TiTaMo in I4mm, no. 107, (110) facet
functional: r2SCAN meta-GGA
surface energy per unit area: 2.3 J/m²

Zr3Ta2Zn3C in P63/mcm, no. 193, (21-30) facet
functional: DFT (PBEsol)
surface energy per unit area: 2.1 J/m²

AgBiCu15Ga8Al7Te32 in P1, no. 1, (011) facet
functional: r2SCAN meta-GGA
surface energy per unit area: 0.3 J/m²

Rh2SnAs in P21, no. 4, (102) facet
functional: r2SCAN+rVV10
surface energy per unit area: 0.9 J/m²

Ca3Pb2As2Se2 in P-3m1, (0001) surface
functional: r2SCAN+rVV10
surface energy per unit area: 0.2 J/m²

Sc3GeS2 in Immm, no. 71, (105) facet
functional: r2SCAN meta-GGA
surface energy per unit area: 0.8 J/m²

SrNd2Ga2O7 in Cc, no. 9, (001) facet
functional: r2SCAN meta-GGA
surface energy per unit area: 1.3 J/m²

Sc2Re3Os in P63/mmc, no. 194, (21-30) facet
functional: r2SCAN meta-GGA
surface energy per unit area: 2.8 J/m²

Al4BiSb3 in Pmn21, no. 31, (230) facet
functional: r2SCAN+rVV10
surface energy per unit area: 0.7 J/m²

V5B6 in I41/amd, no. 141, (001) facet
functional: r2SCAN meta-GGA
surface energy per unit area: 3.9 J/m²

NiPSe in Pbca, (001) surface
functional: r2SCAN meta-GGA
surface energy per unit area: 0.3 J/m²

Ag13Cu4Te3I15 in Pmm2, no. 25, (001) facet
functional: r2SCAN+rVV10
surface energy per unit area: 0.2 J/m²

Al5P3Te3 in P63, no. 173, (10-10) facet
functional: r2SCAN meta-GGA
surface energy per unit area: 0.3 J/m²

Ru2ZnSn in P63/mmc, no. 194, (10-11) facet
functional: r2SCAN+rVV10
surface energy per unit area: 1.8 J/m²

KGd2H2Se2 in P63/mmc, (0001) surface, another cut
functional: r2SCAN meta-GGA
surface energy per unit area: 0.9 J/m²

AgBi5Nb4O18 in Pmc21, (011) surface
functional: r2SCAN meta-GGA
remark: perhaps lowered by a distortion
surface energy per unit area: 0.9 J/m²

La3As5O12 in R3, no. 146, (11-20) facet, terminated at a different atomic plane
functional: r2SCAN meta-GGA
remark: perhaps lowered by a distortion
surface energy per unit area: 0.7 J/m²

Bi20Se3 in P-3m1, no. 164, (0001) facet
functional: r2SCAN+D4
surface energy per unit area: 0.2 J/m²

LiAgAl6 in Fm-3m, no. 225, (111) facet
functional: r2SCAN meta-GGA
surface energy per unit area: 0.8 J/m²

LaMgPd in P-62m, (10-10) surface
functional: r2SCAN meta-GGA
surface energy per unit area: 1.0 J/m²

La3InTe2 in Immm, no. 71, (105) facet
functional: r2SCAN+rVV10
surface energy per unit area: 0.8 J/m²

CoAuO2 in P63/mmc, (0001) surface, no spin
functional: r2SCAN+rVV10
surface energy per unit area: 2.5 J/m²

TlCo3O6 in Cmcm, (001) surface, no spin
functional: r2SCAN meta-GGA
surface energy per unit area: 0.4 J/m²

PdSiTe2 in I-42d, no. 122, (312) facet
functional: r2SCAN meta-GGA
remark: perhaps lowered by a distortion
surface energy per unit area: 0.2 J/m²

MgMo6Se8 in P-1, no. 2, (100) facet
functional: r2SCAN meta-GGA
surface energy per unit area: 0.3 J/m²

Heusler Pd2HfAl in Fm-3m, (331) surface
functional: r2SCAN meta-GGA
surface energy per unit area: 1.7 J/m²

Pb2As2O7 in C2, no. 5, (010) facet
functional: r2SCAN meta-GGA
surface energy per unit area: 0.2 J/m²

W2NiOsB2 in Pmn21, (011) surface, no spin
functional: r2SCAN meta-GGA
surface energy per unit area: 3.2 J/m²

Cd2ZnBeTe4 in Pc, (230) surface
functional: DFT (PBEsol)
surface energy per unit area: 0.3 J/m²

W6GaSi in Pmma, no. 51, (001) facet
functional: r2SCAN meta-GGA
surface energy per unit area: 1.7 J/m²

Ruddlesden-Popper Sr2ZrO4 in I4/mmm, (001) surface
functional: r2SCAN meta-GGA
surface energy per unit area: 0.9 J/m²

LiBeSb in F-43m, no. 216, (210) facet
functional: r2SCAN+rVV10
surface energy per unit area: 1.1 J/m²